1. WO₃(001) (monoclinic, clean surface), ordered monolayer of the thiol C12H23F3S (R-SH → RS* + H*, R = 12,12,12-trifluorododecyl, H* on a surface anion), coverage 1.84 molecules nm⁻², 1 per surface cell: rev-vdW-DF2 (remark: this kind of calculation missed its lab check; protons moved, so the layer isn't quite the equation's product) SAM thickness (uncoated surface's top atom to molecules' top atom, H atoms excluded) 6.6 Å
2. bare Cu(111) surface, ordered monolayer of the carboxylic acid C7H5F9O2 (R-COOH → RCOO* + ½ H2, R = 1H,1H,2H,2H-perfluorohexyl), coverage 3.04 molecules nm⁻², 1 per surface cell: rev-vdW-DF2 (remark: this kind of calculation missed its lab check) SAM thickness (uncoated surface's top atom to molecules' top atom, H atoms excluded) 9.2 Å